MACE-MPA-0 (machine-learned potential) run on ordered Sc2Hf0.5Ti0.5In3 [I4/mmm] finished: bulk modulus B_0 = 76 GPa
PBEsol run on ordered Cd0.6Zn0.4Se0.4Te0.6 [R3m] finished: frequency of the lowest Γ-point optical mode (negative values denote imaginary frequencies) = 21.87 cm⁻¹, mean κ_lat (T = 300 K) = 2.678 W/m-K, lattice thermal conductivity perpendicular to the c axis at 300 K = 2.786 W/m-K, mean κ_lat of the monoisotopic crystal at T = 300 K = 2.713 W/m-K
PBEsol run on InSb [P2_1/m] (remark: doubtful) finished: density of states within about 0.2 eV of the Fermi energy = 0.420 states/eV per atom
rMS-RPBEl run on PdV2O6 [C2/m] finished: computed band-gap energy = 1.54 eV
LDA run on BaSrPt2O6 [Amm2] (remark: doubtful) finished: hole effective mass m_h* harmonically averaged over directions = 1.902 mₑ
SCAN+rVV10 run on ordered In0.5Al0.25Ga0.25P0.25As0.75 [Cm] finished: E_f = -0.38 eV/atom
HISS run on TiCuZn [P4mm], in the TiRhZn lattice finished: computed band-gap energy = 0.00 eV
PBEsol run on Cs2AsOF5 [I4mm] finished: elastic stiffness coefficient c33 = 24.85 GPa, elastic stiffness coefficient c44 = 6.53 GPa, Poisson's ratio (Hill) = 0.334, longitudinal wave velocity of the polycrystalline aggregate = 2.474 km/s, polycrystalline shear wave velocity = 1.235 km/s, elastic-constant Debye temperature T_D = 151.4 K